Simulation summary

We ran r²SCAN+rVV10 on a single Ru adatom on Si(111), with one F on each top Si atom (remark: this method missed its lab check on barriers; the search for paths was incomplete; a saddle lies slightly off the traced path; it lies within the top layers, so is no ordinary adatom; may depend on the cell and k-mesh; assumes that the spin changes freely along the path; an idealized termination) and found that its lowest hopping diffusion barrier is 1.702 eV.
We ran RPBE on an isolated Cu adatom on W(110) with 25% Ir in the top layer (remark: not checked against measurements; the added element's arrangement is assumed) and found that its lowest hopping diffusion barrier is 0.292 eV.
We ran r²SCAN+rVV10 on an isolated W adatom on Mo(110) with 25% Co in the top layer (remark: not checked against measurements; the added element's arrangement is assumed) and found that its lowest hopping diffusion barrier is 1.036 eV and its activation energy for adatom exchange with a surface atom is 1.351 eV.
When an isolated Ir adatom on Cu(110) under 3% biaxial tensile strain is calculated with r²SCAN+rVV10 (remark: not checked against measurements; the adatom is metastable, as it's lower once it enters or rearranges the surface), the lowest hopping diffusion barrier is 0.526 eV, the adatom migration barrier for hopping in the second most favorable direction is 2.107 eV and the activation energy for adatom exchange with a surface atom is 0.337 eV.
We ran r²SCAN+rVV10 on an isolated Mo adatom on Ta(110) with 25% Pb in the top layer (remark: not checked against measurements; the adatom is metastable, as it's lower once it enters or rearranges the surface; the added element's arrangement is assumed) and found that its lowest hopping diffusion barrier is 1.310 eV and its activation energy for adatom exchange with a surface atom is 0.668 eV.
We ran DFT (PBEsol) on a lone cobalt adatom on a pseudomorphic Al monolayer film on Ru(0001) (remark: not checked against measurements; functionals disagree on its spin; the added element's arrangement is assumed) and found that its lowest hopping diffusion barrier is 0.209 eV.